Computed values

Task: estimate the r2SCAN+SOC result for the point defect In_Mg in orthorhombic ordered Mg0.25Cd0.25Zn0.5Se (Pmm2) (site fraction 1/4) (remark: doubtful: it includes the strain energy of another functional's geometry).
Answer: substitutional energy 2.65 eV

Q: What does PBEsol give for the point defect Pt_Pd in orthorhombic TaPd2 (Immm) (site fraction 1/18)?
A: The substitutional energy is -0.51 eV.

Task: estimate the PBEsol result for the point defect Zr_Hf (12-fold site) in trigonal Hf6VAs2 (P31m) (site fraction 1/18).
Answer: substitutional energy -0.05 eV

Q: What does HSE06 give for the point defect In_Fe in D019 Fe3Sn (site fraction 1/18) (remark: doubtful: it includes the strain energy of another functional's geometry)?
A: The substitutional energy is 0.75 eV.

Q: What does HSE06 give for the point defect Nb_W (next to 6 Mo and 2 W) in monoclinic W5Mo7 (C2/m) (site fraction 1/15) (remark: doubtful: it includes the strain energy of another functional's geometry)?
A: The substitutional energy is -0.43 eV.

Q: What does LDA give for the point defect Hf_Y (10-fold site) in monoclinic Y2NiGe6 (Pm) (site fraction 1/8) (remark: doubtful: it includes the strain energy of another functional's geometry)?
A: The substitutional energy is 0.91 eV.

Q: What does rMS-RPBEl give for the point defect Sn_Al in cubic V3Al (Pm-3n) (site fraction 1/8) (remark: doubtful: it includes the strain energy of another functional's geometry)?
A: The substitutional energy is -0.09 eV.

Task: estimate the PBEsol result for the point defect Si_Al in hexagonal Ti6RuAlC4 (P-6m2) (site fraction 1/4).
Answer: substitutional energy -0.57 eV